Computed values

## HgInP$_{2}$ [P$\bar{4}$m2, #115], face: (0 0 1)
r2SCAN+rVV10 results
mean surface energy of the equilibrium shape: 0.48 J/m²
share of the equilibrium shape on its main form of face: 43 %
flatness of the equilibrium shape: 1
elongation of the equilibrium shape: 1.07
sphericity of the equilibrium shape: 0.97
formation energy of a 5 nm particle: 0.158 eV per atom

## Ba$_{2}$SrLa$_{5}$Ga$_{12}$ [R$\bar{3}$m, #166]
r2SCAN+rVV10 results
energy of formation: -0.70 eV/atom

## Mg$_{3}$SiO [C2/c, #15]
r2SCAN meta-GGA results
electronic permittivity by r2SCAN: 7.99

## Ta$_{5}$Ga$_{2}$Sn [Fmmm, #69]
r2SCAN meta-GGA results
volume: 17.4 Å³/atom

## (COS)(CO2)7 [P21]
r2SCAN+rVV10 results
net moment: 0.00 μB/atom

## CdBeSe2 [I-42d]
r2SCAN+rVV10 results
bulk modulus: 66 GPa

## Cs$_{2}$Sb$_{3}$As$_{3}$Te [P2$_{1}$/c, #14]
r2SCAN+rVV10 results
energy of formation: -0.34 eV/atom

## CoTa$_{3}$Se$_{6}$ [P6$_{3}$22, #182]
r2SCAN meta-GGA results
density: 8.99 g/cm³
energy above competing phases: 5 meV/atom
cohesive energy: 5.22 eV/atom
states at Fermi level: 0.34 per eV per atom

## Mg$_{31}$SnTe$_{24}$S$_{8}$ [Cmm2, #35]
HISS results
theoretical band gap by HISS: 1.54 eV

## Ca$_{3}$ZnO$_{4}$ [P3$_{1}$21, #152]
r2SCAN meta-GGA results
volume: 13.2 Å³/atom

## KCaBiF$_{6}$ [Cmcm, #63]
r2SCAN meta-GGA results
bulk modulus: 74 GPa

## claudetite II (As2O3) [P21/c], no spin
r2SCAN meta-GGA results
energy of formation: -1.26 eV/atom
observed: As2O3 (monoclinic (claudetite), P21/c): formation enthalpy -654.8 kJ/mol (298 K)

## Cu$_{16}$Cd$_{7}$AlSn$_{7}$MoTe$_{24}$Se$_{8}$ [Cm, #8]
r2SCAN+rVV10 results
largest atomic moment: 1.88 μB
magnetisation: 0.02 T

## KCu$_{14}$Ag$_{3}$ [P$\bar{3}$m1, #164]
r2SCAN meta-GGA results
net moment: 0.00 μB/atom

## scandium orthoaluminate (ScAlO$_{3}$) [R3c, #161], (11$\bar{2}$0) surface, against: SiC
r2SCAN meta-GGA results
semilocal ionisation energy: 7.33 eV
semilocal electron affinity: 2.06 eV

## T2-MgAl2C2 [P-3m1]
r2SCAN meta-GGA results
energy of formation: -0.19 eV/atom